Crystal  Space group  Case  Theory  ¹⁷O isotropic hyperfine coupling constant [MHz]  ¹⁷O anisotropic HFCC A_aniso (A∥ = A_iso + 2A_aniso) [MHz]  ∫(ρ↑ − ρ↓) dV over the atom's Voronoi cell [electrons]
monoclinic HfO2  #14  titanium–zirconium complex (Ti_Hf–Zr_Hf), charge -2, spin 1, about C1 symmetry, nucleus: O with 3 Hf at 2.10 to 2.19 Å and 1 Ti at 2.25 Å, 2.25 Å from the atom with the most spin  DD-PBE0 on HSE06 geometries  1.88  -0.92  0.039